Calculated properties

[HSE06] N replacing O, with added H, close to the interface of the a-SiO₂/a-InGaZnO₄ heterostructure, model no. 2, in the amorphous InGaZnO₄, 1.5 Å away from interface 1 (remark: one site in one model; the passivant doesn't stay bonded at the defect; not checked against measurements): binding energy with respect to atomic H (positive = exothermic binding), q = +1 → +1 = 3.09 eV